Computed values

HInO2 in Pmn2_1, F on the O site (4-fold site), 1/16 substitution; SevenNet-l3i5 (machine-learned potential); ΔE_sub -0.6 eV
HfZr5N6 in Pmmm, O on the N site (site 4 of 4), 1/12 substitution; MACE-MPA-0 (machine-learned potential); ΔE_sub -1.6 eV
ZrTi4N5 in R-3m, O substituting for N (site 1 of 3), 1 in 20; MACE-MPA-0 (machine-learned potential); ΔE_sub -1.7 eV
Zr4Ti4N5 in P-4m2, vanadium on the Ti site (site 1 of 2), 1/8 substitution; r2SCAN meta-GGA; ΔE_sub 0.7 eV
FeSi-type ruthenium monosilicide, Ge on the Si site, 1/16 substitution; DFT (PBE) (remark: doubtful: it includes the strain energy of another functional's geometry); ΔE_sub 0.8 eV
GaB5P3As3 in P3m1, Ge on the B site (site 3 of 5), 1/15 substitution; DFT (PBEsol); ΔE_sub 1.5 eV
CuAl in P-6m2, Pb on the Cu site, 1/18 substitution; PW91 (remark: doubtful: it includes the strain energy of another functional's geometry); ΔE_sub 3.1 eV
SnGe6C in P3m1, In on the Sn site, 1/4 substitution; DFT (PBEsol); ΔE_sub -0.1 eV
Ge2BiSb3Te8 in P1, Li on the Ge site (site 2 of 2), 1/4 substitution; PET-OMAD-S (machine-learned potential) (remark: doubtful); ΔE_sub -1.0 eV
GeBiSbTe4, Hf on the Sb site in a sheet, 1/4 substitution; DFT (PBEsol); ΔE_sub -0.9 eV
ordered AlAs0.5Sb0.5 in R3m, Sn on the Al site (next to 3 As and 1 Sb), 1/16 substitution; DFT (PBE) (remark: doubtful: it includes the strain energy of another functional's geometry); ΔE_sub 1.2 eV
ordered In0.5Al0.5Sb in P-4m2, S on the Sb site, 1/16 substitution; DFT (PBEsol) (remark: doubtful: it includes the strain energy of another functional's geometry); ΔE_sub -0.6 eV
InAlN2 in P3m1, C substituting for N (next to 3 Al and 1 In), 1 in 18; vdW-DF-C09 (remark: doubtful: it includes the strain energy of another functional's geometry); ΔE_sub 4.4 eV
alumina in R3m, Ge on the Al site (5-fold site), 1/14 substitution; PET-OMat-S (machine-learned potential); ΔE_sub 5.5 eV
TiTaAl6 in Cmmm, Mo on the Ta site, 1/4 substitution; PET-OMAD-S (machine-learned potential); ΔE_sub 0.1 eV
In2SeS in P-6m2, Bi substituting for Se, 1 in 8; PET-OMat-S+D3(BJ) (machine-learned potential); ΔE_sub 2.1 eV
rhombohedral perovskite BiAlO3, Ti on the Al site, 1/8 substitution; DFT (PBE) (remark: doubtful: it includes the strain energy of another functional's geometry); ΔE_sub 0.4 eV
ordered Mg0.75Zn0.25O in Pm-3m, Al on the Zn site, 1/4 substitution; PBE+D3(BJ); ΔE_sub -1.3 eV
Hf2S2SeTe in P3m1, Lu substituting for Hf (6-fold site), 1 in 8; rVV10; ΔE_sub -0.4 eV
Zr3GeO8 in I-42m, Sc on the Zr site (8-fold site), 1/6 substitution; DFT (PBEsol); ΔE_sub 2.7 eV
MgW in Cmmm, Cd substituting for Mg, under -1% of biaxial strain in the (010) plane, 1 in 18; r2SCAN meta-GGA (remark: doubtful: it includes the strain energy of another functional's geometry); ΔE_sub 0.1 eV
WMoS2Se2 in P-6m2, Sc on the Mo site, 1/4 substitution; PET-OMat-S+D3(BJ) (machine-learned potential); ΔE_sub -0.4 eV
Al5Sb4Bi in I-4m2, Sn on the Bi site, 1/5 substitution; r2SCAN meta-GGA (remark: doubtful: it includes the strain energy of another functional's geometry); ΔE_sub 0.8 eV
B2 rhodium aluminide in Pm-3m, Ga on the Rh site, 1/16 substitution; DFT-LDA (remark: doubtful: it includes the strain energy of another functional's geometry); ΔE_sub 3.0 eV
alpha-sodium aluminate, Ge on the Al site, 1/16 substitution; DFT (PBEsol); ΔE_sub 5.8 eV
ordered Mg0.5Zn0.5O in Pm, Sb on the Mg site (site 3 of 3), 1/6 substitution; SevenNet-l3i5 (machine-learned potential); ΔE_sub 4.9 eV
Ge9Si5 in Cm, In substituting for Si (site 2 of 5), 1 in 15; DFT-LDA (remark: doubtful: it includes the strain energy of another functional's geometry); ΔE_sub 0.6 eV
HfSiC2 in P3m1, Al on the Si site (site 2 of 2), 1/8 substitution; DFT (PBE); ΔE_sub 0.9 eV
Y4SeSTe4 in Imm2, Bi substituting for Te (site 1 of 2), 1 in 12; PET-OMat-S (machine-learned potential); ΔE_sub 2.3 eV
Pb3ZrTi2O9 in Pm, Nb on the Ti site (5-fold site), 1/4 substitution; DFT (PBEsol); ΔE_sub 1.5 eV
ordered Sc0.8Al0.2N in R-3m, Si on the N site (site 3 of 3), 1/20 substitution; DFT (PBEsol); ΔE_sub 7.4 eV
Pt2SSe2Te in Pm, As on the Se site (site 1 of 2), 1/8 substitution; PBE+D3(BJ); ΔE_sub 0.2 eV